| compound | case | theory | mean length of the stretching bonds [Å] |
|---|---|---|---|
| bare aluminum (111) substrate | band of the symmetric Al-Mo stretch of Mo bonded to four Al and four Cl (mixed with the motion of the slab's own bonds; Al-Cl stretch of Cl bonded to Al and Mo; one mode per cell) at the reacting site before the step MoCl4* → MoCl3* + Cl* (earlier: MoCl5 dissociates at its bond to Cl), in-plane cell area of 1.1 nm² | GGA-PBEsol | 2.567 |